Sn interstitial in a-NbN (relaxed from the largest voids, mean over sites) was studied in PBEsol on r²SCAN geometries (remark: the same calculation in r2SCAN missed its lab check; a learned potential made the glass; the glass settled further at some sites; single hops understate the barrier to diffusion), where its smallest single-jump activation barrier equals 2.01 eV.
Within RPBE on r²SCAN geometries, Re interstitial in a-Ta39Al14N47 (relaxed from the largest voids, mean over sites) (remark: the same calculation in r2SCAN missed its lab check; a learned potential made the glass; some hops end in hardly any well; single hops understate the barrier to diffusion) is found to have a smallest single-jump activation barrier of 1.24 eV and a solution energy at the transition state of the lowest-barrier hop (bulk Re reference) of 3.54 eV.
La interstitial in a-Hf41Si11N48 (relaxed from the largest voids, mean over sites) was studied in r2SCAN meta-GGA (remark: this method missed its lab check; a learned potential made the glass; single hops understate the barrier to diffusion), where its smallest single-jump activation barrier equals 2.02 eV and its solution energy at the transition state of the lowest-barrier hop (bulk La reference) equals 1.76 eV.
Within RPBE on r²SCAN geometries, an extra P atom in amorphous Ir45Ta55 (relaxed from the largest voids, mean over sites) (remark: the same calculation in r2SCAN missed its lab check; a learned potential made the glass; single hops understate the barrier to diffusion) is found to have a smallest single-jump activation barrier of 0.92 eV.
Within r2SCAN meta-GGA, Pt interstitial in a-Ni50Ta50 (relaxed from the largest voids, mean over sites) (remark: this method missed its lab check; a learned potential made the glass; single hops understate the barrier to diffusion) is found to have a smallest single-jump activation barrier of 1.75 eV.
Within PBEsol on r²SCAN geometries, Ge interstitial in a-Ti38B25N37 (relaxed from the largest voids, mean over sites) (remark: the same calculation in r2SCAN missed its lab check; a learned potential made the glass; other atoms move most in some hops; single hops understate the barrier to diffusion) is found to have a smallest single-jump activation barrier of 0.89 eV and a solution energy at the transition state of the lowest-barrier hop (bulk Ge reference) of 2.37 eV.
Mg interstitial in a-Zr41Si11N48 (relaxed from the largest voids, mean over sites) was studied in r2SCAN meta-GGA (remark: this method missed its lab check; a learned potential made the glass; other atoms move most in some hops; some hops don't start from their lowest state; the glass settled further at some sites; single hops understate the barrier to diffusion), where its smallest single-jump activation barrier equals 1.09 eV and its solution energy at the transition state of the lowest-barrier hop (bulk Mg reference) equals 1.30 eV.
Within r2SCAN meta-GGA, P interstitial in a-TaC (relaxed from the largest voids, mean over sites) (remark: this method missed its lab check; a learned potential made the glass; the glass settled further at some sites; single hops understate the barrier to diffusion) is found to have a smallest single-jump activation barrier of 1.50 eV and a solution energy at the transition state of the lowest-barrier hop (bulk P reference) of 1.55 eV.
Within PBEsol on r²SCAN geometries, Ti interstitial in a-Ni60Nb40 (relaxed from the largest voids, mean over sites) (remark: the same calculation in r2SCAN missed its lab check; a learned potential made the glass; single hops understate the barrier to diffusion) is found to have a smallest single-jump activation barrier of 1.29 eV.
Within PBEsol on r²SCAN geometries, an extra Zr atom in amorphous Mo2C (relaxed from the largest voids, mean over sites) (remark: the same calculation in r2SCAN missed its lab check; a learned potential made the glass; other atoms move most in some hops; single hops understate the barrier to diffusion) is found to have a smallest single-jump activation barrier of 3.53 eV and a solution energy at the transition state of the lowest-barrier hop (bulk Zr reference) of 3.59 eV.
an extra Re atom in amorphous Ti35Al15N50 (relaxed from the largest voids, mean over sites) was studied in r2SCAN meta-GGA (remark: this method missed its lab check; a learned potential made the glass; single hops understate the barrier to diffusion), where its smallest single-jump activation barrier equals 1.78 eV and its solution energy at the transition state of the lowest-barrier hop (bulk Re reference) equals 4.00 eV.
Zr interstitial in a-W4N (relaxed from the largest voids, mean over sites) was studied in r2SCAN meta-GGA (remark: this method missed its lab check; a learned potential made the glass; other atoms move most in some hops; the glass settled further at some sites; single hops understate the barrier to diffusion), where its smallest single-jump activation barrier equals 2.48 eV and its solution energy at the transition state of the lowest-barrier hop (bulk Zr reference) equals 2.50 eV.
an extra In atom in amorphous Ru37Ta37N26 (relaxed from the largest voids, mean over sites) was studied in PBEsol on r²SCAN geometries (remark: the same calculation in r2SCAN missed its lab check; a learned potential made the glass; single hops understate the barrier to diffusion), where its smallest single-jump activation barrier equals 1.82 eV and its solution energy at the transition state of the lowest-barrier hop (bulk In reference) equals 3.32 eV.
B interstitial in a-Ta39Al14N47 (relaxed from the largest voids, mean over sites) was studied in r2SCAN meta-GGA (remark: this method missed its lab check; a learned potential made the glass; some hops don't start from their lowest state; single hops understate the barrier to diffusion), where its smallest single-jump activation barrier equals 1.14 eV and its solution energy at the transition state of the lowest-barrier hop (bulk B reference) equals 2.00 eV.
an extra Zr atom in amorphous Ru50Ti50 (relaxed from the largest voids, mean over sites) was studied in RPBE on r²SCAN geometries (remark: the same calculation in r2SCAN missed its lab check; a learned potential made the glass; single hops understate the barrier to diffusion), where its smallest single-jump activation barrier equals 1.19 eV.
Within RPBE on r²SCAN geometries, Ga interstitial in a-Ta75Si25 (relaxed from the largest voids, mean over sites) (remark: the same calculation in r2SCAN missed its lab check; a learned potential made the glass; some hops don't start from their lowest state; some hops end in hardly any well; single hops understate the barrier to diffusion) is found to have a smallest single-jump activation barrier of 0.74 eV and a solution energy at the transition state of the lowest-barrier hop (bulk Ga reference) of 1.71 eV.